Within r2SCAN meta-GGA, Pd2Pb3 in P63/mmc is found to have an enthalpy of formation of -0.25 eV/atom.
Mg1 Pb2 Te4 Zn1 in Pmm2, orthorhombic was studied in r2SCAN meta-GGA, where its enthalpy of formation equals -0.48 eV/atom.
Sr3MnFeO7 in Cmcm was studied in r²SCAN+rVV10 (remark: not the ground state; doubtful: it includes the strain energy of another functional's geometry), where its enthalpy of formation equals -2.64 eV/atom.
chalcopyrite CuAlS2 in I-42d was studied in DFT-LDA, where its enthalpy of formation equals -0.93 eV/atom.
Cl6 Cs2 K1 Rh1 in Fm$\bar{3}$m, cubic was studied in r2SCAN meta-GGA, where its enthalpy of formation equals -1.75 eV/atom.
I2 S1 Sr2 in R$\bar{3}$m, rhombohedral was studied in rVV10, where its enthalpy of formation equals -2.16 eV/atom.
Within HSE06 hybrid DFT, B3Al4As6Bi in Imm2 (remark: doubtful: it includes the strain energy of another functional's geometry) is found to have an enthalpy of formation of -0.09 eV/atom.
Nb1 Re1 S8 Zr2 in Imm2, orthorhombic was studied in rVV10, where its enthalpy of formation equals -1.17 eV/atom.
As1 P1 Zn1 in I2$_{1}$2$_{1}$2$_{1}$, orthorhombic was studied in mBEEF, where its enthalpy of formation equals -0.12 eV/atom.
Within rev-vdW-DF2, Cr1 Pt2 V1 in P4/mmm, tetragonal (remark: doubtful: it includes the strain energy of another functional's geometry) is found to have an enthalpy of formation of -0.34 eV/atom.
Co2Ag2GaSb in P-6m2 was studied in DFT (PBEsol), where its enthalpy of formation equals 0.10 eV/atom.
Within DFT-LDA, Sc5Co4Ga in P4/mmm (remark: doubtful: it includes the strain energy of another functional's geometry) is found to have an enthalpy of formation of -0.47 eV/atom.
Ag2 Rb1 Te2 Tl1 in P$\bar{3}$m1, trigonal was studied in r²SCAN+rVV10 (remark: doubtful: it includes the strain energy of another functional's geometry), where its enthalpy of formation equals -0.49 eV/atom.
EuMg5 in F-43m was studied in HSE06 hybrid DFT, where its enthalpy of formation equals -0.03 eV/atom.
Within DFT (PBEsol), MgB$_{2}$O$_{4}$ (magnesium metaborate) in I4/m, tetragonal is found to have an enthalpy of formation of -2.48 eV/atom.
Within DFT-LDA, Cd1 Cl6 Pb2 in P$\bar{3}$1m, trigonal (remark: doubtful: it includes the strain energy of another functional's geometry) is found to have an enthalpy of formation of -1.23 eV/atom.